DFT results

r2SCAN+rVV10 predicts that the band of the antisymmetric Al-N stretch of NH bonded to three Al (one mode per cell) at the reacting site before the step O-H* + HfCl4 → O-HfCl3* + HCl on AlN(10-10) passivated with one OH group on every outermost Al and one H atom on every outermost N (simulation cell of 0.9 nm²) has a d_avg of the bonds involved in the stretching mode of 1.894 Å and a Cartesian interatomic force constant along the bond of 9.1 eV/Å².
DFT (PBEsol) predicts that the band of the Mo-O stretch of O bonded to Mo and Si (mixed with the Si-O stretch of O bonded to Mo and Si; one mode per cell) at the reacting site before the step O-H* + O-MoO2Cl* → (O)2MoO2* + HCl (earlier: MoO2Cl2 binds at O-H and loses Cl as HCl) on Si(100)-(2×1), with one OH and one H on each dimer, and every OH on the same side of the row (1.2 nm² cell) (remark: another conformer than in r2SCAN+rVV10) has a d_avg of the bonds involved in the stretching mode of 1.830 Å.
rev-vdW-DF2 predicts that the band of the O-H stretch of hydrogen-bonded OH bonded to three Al (3 modes per cell) at the reacting site before the step O-H* + SiMe3(NMe2) → O-SiMe3* + HNMe2 on hydroxylated α-Al2O3(1-102) (4.1 terminal OH/nm², 4.1 bridging OH/nm²) (simulation cell of 1.2 nm²) has a d_avg of the bonds involved in the stretching mode of 1.030 Å.
DFT (PBEsol) predicts that the band of the O-C stretch of CH2 bonded to C and O (mixed with the C-C stretch of CH3 bonded to C; the 3rd highest in wavenumber of 3 such; one mode per cell) at the reacting site after the step O-H* + Hf(OEt)4 → O-Hf(OEt)3* + EtOH on SiO2(101) (α-cristobalite, 4.9 single silanols/nm²) (simulation cell of 1.6 nm²) (remark: the product may have lower forms) has a d_avg of the bonds involved in the stretching mode of 1.420 Å.